DFT-r2SCAN run on a-InGaZnO₄ cooled at a rate of 270 × 10¹² K/s, Zn atom (bonded to 4 O; 3.85 Å from the defect) at an O vacancy (charge +2; the missing O was bonded to 1 In, 1 Ga and 2 Zn; nearest metals In at 2.2 Å, Ga at 2.4 Å, Zn at 2.4 Å, Zn at 2.5 Å and In at 3.6 Å) (remark: such values missed their lab check; a learned potential made the glass) finished: ⁶⁷Zn NMR quadrupolar coupling parameter C_Q = 23.9 MHz, asymmetry parameter of the nuclear quadrupole interaction = 0.29